InGaSeTe (R3m) by PET-OMAD-S+D3(BJ) (machine-learned potential) (remark: without LO-TO splitting) => highest Γ-point phonon frequency 257 cm^-1
MgZnO2 (I41/amd), (1 0 1)-oriented surface, thickness t = 7.7 Å by rigid-ion Morse (force field) => specific surface energy 1.6 J/m^2
LiAlO2 (P41212), (001) surface, 6.3 Å film by DFT-PBE => calculated minimum vertical band gap 3.859 eV
Al2B2P3N (P3m1) by DFT-r2SCAN => average DOS within approximately ±0.4 eV of the Fermi level 0.058 states/eV per atom
NiFe (R-3m), (10-10)-oriented surface, thickness t = 3.6 Å by DFT (LDA) => average DOS within approximately ±0.2 eV of the Fermi level 1.216 states/eV per atom, spin polarisation near the Fermi level -70.21 %, maximum spin magnetic moment on a single atom 2.953 Bohr magnetons
L10 PdPt (P4/mmm), neutral O interstitial, 32-atom cell, Pt-rich by DFT-PBE (remark: doubtful: it includes the strain energy of another functional's geometry) => defect formation enthalpy ΔHf 1.6 eV
InTe (indium monotelluride) (P-6m2), 2D form, layer number N = 1 by PBE+D3(BJ) => cleavage energy 0.3 J/m^2
NbSnS4 (P2/m) by PBE+D3(BJ) => lattice parameter a 5.597 Å, length of lattice vector b 3.501 Å, lattice constant c 6.441 Å, ρ_calc 4.471 g/cm^3, mean nearest-neighbour (NN) spacing 2.492 Å, cell angle beta (conventional cell) 90.73 degrees
In4AsP3 (P-43m) by DFT-PBE => formation energy from the elements -0.2 eV per atom
In3Al3P4As2 (Cm), neutral Al-on-In antisite (next to 4 P), 36-atom cell by PBE0@PBE => calculated max. energy gap near EF 3.007 eV, calculated highest occupied to lowest unoccupied eigenvalue gap 3.007 eV
Sn2Ge2TeSe3 (Pm) by rev-vdW-DF2 => average distance from Se to its 3 nearest neighbors 2.747 Å, average distance from Te to its 3 nearest neighbors 2.798 Å
LaLuO3 (lanthanum lutetium oxide) (P3m1) by PBE+D3(BJ) (remark: doubtful: it includes the strain energy of another functional's geometry) => formation energy from the elements -3.5 eV per atom
NbBiCl (P3m1), 2D form, 3 ML by rev-vdW-DF2 => work function φ 4.1 eV
monoclinic aluminum niobate, (1 0 0)-oriented surface, thickness t = 17.5 Å by PET-MAD-S 1.6 (machine-learned potential) => specific surface energy 1.6 J/m^2
W2S3Se (P21/m) by PBE+D3(BJ) => mean atomic volume 18 Å3/atom
GaAl2PAs2 (I-4m2), (1 0 0)-oriented surface, thickness t = 8.0 Å by RPBE => calculated minimum vertical band gap 1.647 eV
VTaC2 (R-3m), (11-20) surface, 4.6 Å film by PET-MAD-S 1.6 (machine-learned potential) => specific surface energy 3.8 J/m^2
NbSSe (R3m), 2D form, layer number N = 1 by rev-vdW-DF2 (remark: doubtful) => work function φ 5.8 eV
VSiC2 (P3m1) by DFT-PBE => lattice parameter a 3.127 Å, lattice constant c 10.42 Å, ρ_calc 3.877 g/cm^3, mean nearest-neighbour (NN) spacing 1.910 Å, minimum interatomic distance 1.892 Å
Na3OCl (Pm-3m), Br substituting for Cl, 1 in 8 by DFT (LDA) => substitution energy 0.2 eV
GeGa2Sb2Te7 (P3m1), titanium substituting for gallium (Ti(Ga)) (site 1 of 2), site fraction 1/8 by WC => average DOS within approximately ±0.4 eV of the Fermi level 0.400 states/eV per atom
CoNi2Si6 (Immm), (1 0 0)-oriented surface, thickness t = 3.8 Å by vdW-DF-C09 (remark: doubtful: it includes the strain energy of another functional's geometry) => specific surface energy 1.8 J/m^2
gamma titanium aluminide, (1 1 0)-oriented surface, thickness t = 14.0 Å by PET-OMAD-S (machine-learned potential) => specific surface energy 1.8 J/m^2
In3Ga2As5 (Cm), neutral vacant arsenic site (Va(As)) (next to 3 Ga and 1 In), periodic cell with 30 atoms by DFT-r2SCAN => average outward breathing displacement of the defect's nearest neighbours -0.147 Å, largest atomic shift in the host crystal 0.934 Å